We ran HSE06 on Co3NiSiGe(100) surface (Pmn21, No. 31) (film thickness 5.5 Å) (remark: doubtful) and found that its work function is 4.5 eV.
We ran HISS+SOC on MgRhPdZn(110) surface (F-43m, No. 216) (film thickness 6.4 Å) and found that its density of states within about 0.2 eV of the Fermi level is 0.200 states/eV per atom.
We ran PET-OMat-S (machine-learned potential) on Ba2V2Ni2As3P (C2) and found that its bulk modulus is 60 GPa.
When Sn5GeSe6(010) surface (C2/m, No. 12) (film thickness 12.5 Å) is calculated with r2SCAN, the ionization energy is 4.6 eV.
When Ba5Sr4Mg(101) surface (P4/mmm, No. 123) (film thickness 8.6 Å) is calculated with PBEsol, the surface energy is 0.4 J/m².
When Mo2CoNi2Si4 (Imm2) is calculated with r2SCAN, the bulk modulus is 190 GPa.
We ran r2SCAN on Sc2Ag2Al(110) surface (Cmmm, No. 65) (film thickness 8.4 Å) and found that its mean distance to the nearest neighbour is 2.780 Å, its distance between the film's outermost nuclei is 6.955 Å and its shortest distance between two atoms is 2.681 Å.
We ran r2SCAN on neutral H at an interstitial site in SrIrSi (P4/nmm, No. 129) (relative to the pure elements, supercell of 24 atoms) and found that its formation energy is -0.6 eV.
We ran HSE06 on In substituting for B (site 2 of 3) in AlB5N6 (C2, No. 5) (1-in-20 replacement) (remark: doubtful: the cell isn't fully relaxed) and found that its substitution energy is 6.3 eV.
When Ga2Al2NP3(11-20) surface (P3m1, No. 156) (film thickness 5.5 Å) is calculated with HSE06, the theoretical smallest direct gap is 2.067 eV.
When Si substituting for P (site 5 of 5) in Ga5Al3P5As3 (Pm, No. 6) (1-in-10 replacement) is calculated with SevenNet-l3i5 (machine-learned potential), the substitution energy is 0.8 eV.
When Nb2TiSe6 (C2/m, No. 12) is calculated with rVV10, the bulk modulus is 42 GPa.
When Ti2RuCoSi2 (Pmn21, No. 31) is calculated with PBEsol (remark: without LO-TO splitting), the highest zone-center phonon is 451 cm⁻¹.
We ran MACE-MPA-0 (machine-learned potential) on Fe substituting for Nb in NbSi4C5 (P3m1, No. 156) (1-in-7 replacement) and found that its substitution energy is 0.7 eV.
When a neutral Mn-on-Al antisite in V3Mn2Al2 (R-3m) (28-atom cell) is calculated with r2SCAN (remark: doubtful: the result may have an error that comes from the set-up or the analysis), the mean outward shift of the defect site's first shell of neighbours is -0.001 Å.
We ran vdW-DF2 on In2Al3Ga3P6Sb2 (Cm, No. 8) (remark: doubtful: it includes the strain energy of another functional's geometry) and found that its formation energy is -0.3 eV per atom.